Simulation summary

Q: What does RPBE ΔSCF on r2SCAN+rVV10 geometries give for a surface Co atom (bonded to 9 Co, and to C of the adsorbate; 0.1 Å above the adsorbate-free surface's top heavy atom) beside intact adsorbed Pt(MeCp)Me3 on bare Co(0001) (coverage 1.19 per nm²) (remark: its lab check passed, but had no case like this; its calibration, in a metal, may not carry over; at best metastable, as a reacted form is lower; about the mean of a spin-split line)?
A: The Co 2p3/2 BE (vs. EF, one-point calibration to experiment) is 778.16 eV.

Q: What does PBEsol ΔSCF on r2SCAN+rVV10 geometries give for a Co atom (bonded to 4 C and Co, and to Si of the surface) of intact adsorbed Co2(CO)8 on adsorbate-free (111) surface of CoSi2 with Si/Co/Si as its top three atomic layers (adsorption density 0.91 nm⁻²) (remark: its lab check passed, but had no case like this; its calibration, in a metal, may not carry over; at best metastable, as a reacted form is lower; less sure for a transition metal in a compound)?
A: The Co 2p3/2 BE (vs. EF, one-point calibration to experiment) is 780.34 eV.